AgAuGa₂Se₄ (silver gold gallium selenide) [I4̄], substitutional silicon impurity at the gallium site (SiGa) (site 1 of 2), substitution level 1/10 by SG4 -> substitution energy 1.42 eV
Ba₆Mo₃WO₁₈ (barium molybdenum tungsten oxide) [R3] by DFT-PBEsol -> calculated band gap 2.85 eV
Ba3Ga2Al3 [P63/mmc], La substituting for Ba (14-fold site), 1 in 12 by DFT-HSE06 (remark: doubtful: it includes the strain energy of another functional's geometry) -> substitution energy -0.69 eV
ilmenite SnTiO₃ by DFT-HSE06 -> calculated smallest direct gap 2.311 eV
LiTiSi₂O₆ clinopyroxene [C2/c] by DFT-HSE06 -> calculated band gap 2.95 eV
NbTi₂Mo₂S₁₀ (niobium titanium molybdenum sulfide) [Cm], two-dimensional crystal, 1 monolayer by rVV10 -> work function 6.18 eV
Y-Ru-Co compound Y₂RuCo [Fm3̄m], (1 1 0) face, slab thickness = 7.1 Å by DFT-PBEsol -> net magnetic moment 0.25 μB/atom
Na₂AgPbCl₆ (sodium silver lead chloride) [R3], substitutional magnesium impurity at the sodium site (MgNa) (site 1 of 2), substitution level 1/8 by MACE-MPA-0 (machine-learned potential) -> substitution energy -2.03 eV
Ti-Ag compound Ti₂Ag [I4/mmm], substitutional sodium impurity at the silver site (NaAg), substitution level 1/9 by DFT-r2SCAN -> density of states within about 0.4 eV of the Fermi level 0.788 states/eV per atom
YScInAl [P4mm] by HSE03 -> density of states within about 0.4 eV of the Fermi level 0.493 states/eV per atom
Mg4Ir2GeSi [P-6m2], Al substituting for Ge, 1 in 4 by optPBE-vdW -> substitution energy -0.33 eV
NbSe₂Br₂ [C2/m], two-dimensional crystal, 2 ML by MS1 -> ionization energy 5.37 eV
NiAg2Al4 [I4mm], (100) surface, 4.3 Å film by DFT-HSE06 -> calculated band gap 0.00 eV
MgZr₃N₄ (magnesium zirconium nitride) [I4/mmm] by DFT-r2SCAN -> density of states within about 0.4 eV of the Fermi level 0.212 states/eV per atom
Mg-V-Ru compound MgVRu₂ [P4/mmm], (1 1 0) face, slab thickness = 4.2 Å by optB88-vdW (remark: doubtful: it includes the strain energy of another functional's geometry) -> surface energy 2.36 J/m2
Pt3ZnSb2 [Cmcm] by DFT-PBEsol -> calculated band gap 0.00 eV